Simulation summary

formula	space group	system	functional	remark	lowest optical phonon at the zone centre (negative if imaginary) [cm⁻¹]
trigonal LiSrZnF₆	P312, #149	-0.75% (0001) biaxial strain	r2SCAN meta-GGA	-	80.40
Ba2Sc2P2C	I4/mmm	-	SevenNet-l3i5 (machine-learned potential)	doubtful: it relaxed to a cell whose proportions differ from the given one's by over 8%	80.67
rhombohedral Y₂Sc₂AlN₅	R3m, #160	+2% strain along the [1-100] axis, no transverse cell relaxation	HSE06 hybrid DFT	-	100.5
tetragonal Nb₃W₂Al	P4/mmm, #123	-	PET-OMat-S (machine-learned potential)	-	88.73
rhombohedral FeAuF₆	R-3, #148	-0.8% (10-10) biaxial strain	HSE06 hybrid DFT	-	90.31
monoclinic AgGaSe₂O₈	C2/m, #12	-	DFT (PBEsol)	-	38.27
trigonal MgLaAu₂Zn₂	P-3m1, #164	-	DFT (PBEsol)	-	58.28
In3Al2P4Sb	Imm2	-1.6% uniaxial strain along [100]	HSE06 hybrid DFT	-	46.20